Calculated properties

Within LDA, monoclinic Al₆PAs₅ (Cm) (remark: doubtful) is found to have a me* of 0.37 mₑ. Within r2SCAN+SOC, Sb on the Nb site (next to 1 C and 5 N) in monoclinic Ti₅Nb₃C₂N₆ (Pm) (1 in 6) is found to have a density of states within about 0.4 eV of the Fermi energy of 0.389 states/eV per atom. Within LAK, Cl on the Se site (next to 1 Mg, 3 Pb and 2 Sn) in triclinic MgPb₂SnSe₄ (P-1) (1 in 16) (remark: doubtful: it includes the strain energy of another functional's geometry) is found to have a substitution energy E_sub of -0.36 eV. monoclinic gadolinium scandate (P2₁/m) was studied in PBEsol, where its B0 equals 81 GPa. orthorhombic Ni₅CuAu₃ (Imm2) was studied in EAM (force field), where its polycrystalline transverse sound velocity equals 1.615 km/s and its Debye temperature from elastic constants equals 230.0 K. Within r2SCAN+D3(BJ)-ATM+SOC, Sb substituting for Ge in pyrochlore Lu2Ge2O7 (Fd-3m) (1 in 8) is found to have a substitution energy E_sub of 3.29 eV. Within PBEsol, Te substituting for Se (4-fold site) in Rh4InSe8 (I-4m2) (1 in 16) (remark: doubtful: the cell isn't fully relaxed) is found to have a density of states within about 0.4 eV of the Fermi energy of 0.435 states/eV per atom. Within BEEF-vdW, Ga on the In site in monoclinic Ca₂Zn₃In (Cm) (1 in 4) is found to have a density of states within about 0.4 eV of the Fermi energy of 0.490 states/eV per atom. Within PBEsol, a neutral Au vacancy (10-fold site) in rhombohedral CaScAu₄Al₂ (R-3m) (32-atom cell) is found to have a density of states within about 0.4 eV of the Fermi energy of 0.410 states/eV per atom. A neutral Br-on-Cl antisite in Tl2SeCl2Br4 (I4/m) (36-atom cell) was studied in HSE06, where its theoretical largest Eg near the Fermi energy equals 2.378 eV and its theoretical ε(lowest unoccupied) − ε(highest occupied) equals 2.378 eV. the monoclinic CoNi₄ (100) surface (C2/m) (3.5 Å film) was studied in MACE-MPA-0 (machine-learned potential), where its surface energy equals 2.28 J/m2. Within MS0, neutral C at an interstitial site in rhombohedral TiNb₂Ru₄Al (R-3m) (32-atom cell, from the pure elements) (remark: doubtful: it includes the strain energy of another functional's geometry) is found to have a defect formation enthalpy ΔHf of 0.89 eV.